First-principles data

Task: estimate the r2SCAN+rVV10 result for (001)-oriented polar orthorhombic Hf0.5Zr0.5O2 (space group Pca2_1) between short-circuited titanium-terminated TiN(111) electrodes (8 cation planes thick, ordered alloy, rock-salt TiN strained to fit the film, abrupt single-domain model, polarization counted from cubic fluorite, with 1/2 O removed and 1/2 F added for each outermost cation at its top interface, polarized toward the top interface, at the interface that the polarization points toward) (remark: not checked against measurements; the film reconstructed here).
Answer: maximum protrusion of film oxygen beyond the film's outermost cations 1.37 Å

Task: estimate the r2SCAN+rVV10 result for the Mo/o-HfO2/Mo stack in short circuit ((001)-oriented Pca2_1 film, (110)-oriented metal) (8 cation planes thick, bcc Mo strained to fit the film, abrupt single-domain model, polarization counted from cubic fluorite, with 1/2 H added for each outermost cation at its top interface, polarized away from the top interface, at the interface that the polarization points away from) (remark: not checked against measurements).
Answer: maximum protrusion of film oxygen beyond the film's outermost cations 1.69 Å

Q: What does r2SCAN+rVV10 give for a Pca2_1 Hf0.5Zr0.5O2(111) ferroelectric capacitor with Ir(111) electrodes under short-circuit boundary conditions (6 cation planes thick, ordered alloy, fcc Ir strained to fit the film, abrupt single-domain model, polarization counted from cubic fluorite, with 1/2 F added for each outermost cation at its top interface, polarized away from the top interface, at the interface that the polarization points away from) (remark: not checked against measurements)?
A: The maximum protrusion of film oxygen beyond the film's outermost cations is 1.97 Å.